When SiCl4 in I-43m (at 1.5 GPa) is calculated with r2SCAN+D4, the computed electronic band gap is 6.24 eV.
We ran PBEsol on AgNiSn in F-43m (remark: without LO-TO splitting) and found that its maximum zone-center phonon frequency (no LO-TO splitting) is 215 1/cm.
When C6Si3Ti2W in P3m1, no. 156 (on the lattice of Hf2WSi3C6) is calculated with r2SCAN, the ⟨d_NN⟩ is 1.973 angstrom and the ⟨d_NN⟩ (Ti site, 4-fold coordination) is 2.067 angstrom.
We ran WC on Co5Ir in P4/mmm, no. 123 and found that its mean density of states in a window of roughly ±0.2 eV centred on E_F is 1.361 states/eV per atom, its spin polarisation near the Fermi level is -42.17 % and its maximum local spin moment is 1.726 μ_B.
When monoclinic CaGe2O5 is calculated with HSE06, the minimum distance from Ca to its nearest neighbors is 2.288 angstrom and the longest Ca bond length in the first coordination shell is 2.500 angstrom.
When B2O6PbSr in R-3, no. 148 (-1.5% biaxial strain in the (0001) plane) is calculated with PBEsol, the computed lowest direct bandgap is 2.801 eV.
When BaAgIn6 in P4/mmm is calculated with r2SCAN, the mean density of states in a window of roughly ±0.2 eV centred on E_F is 0.275 states/eV per atom.
We ran HSE06 on Bi2CaIn2 in P63/mmc, no. 194 and found that its computed electronic band gap is 0.00 eV.
We ran PET-MAD-S 1.6 (machine-learned potential) on AlC2SeSn4 in P-6m2, no. 187 and found that its volume per atom is 18.8 Å^3/atom.
We ran PBEsol on Pd3Rh2 in R-3m, no. 166 (at 2 GPa) and found that its volume per atom is 14.0 Å^3/atom.
We ran r2SCAN on AsBCdO5 in P3121, no. 152 and found that its volume per atom is 11.2 Å^3/atom.
We ran HSE06 on Nb2MoReSe8 in P3m1 and found that its computed electronic band gap is 0.00 eV.
When S6Sn2Ta in R-3, no. 148 is calculated with rMGGAC, the mean density of states in a window of roughly ±0.2 eV centred on E_F is 0.233 states/eV per atom.
We ran PET-OMAD-S (machine-learned potential) on LaZnGe in P63/mmc (on the lattice of CaZnGe) and found that its elastic stiffness constant C11 is 153.0 GPa, its elastic stiffness constant C12 is 45.85 GPa, its elastic stiffness constant C13 is 89.43 GPa, its elastic stiffness constant C33 is 54.40 GPa and its elastic stiffness constant C44 is 64.51 GPa.
We ran SOGGA on Au8Rh in I4/mmm, no. 139 (+1.5% uniaxial strain along [001]) and found that its computed electronic band gap is 0.00 eV.
We ran PBEsol on CrPd4Ti in C2/m, no. 12 (remark: not the ground state; without LO-TO splitting) and found that its maximum zone-center phonon frequency (no LO-TO splitting) is 242 1/cm.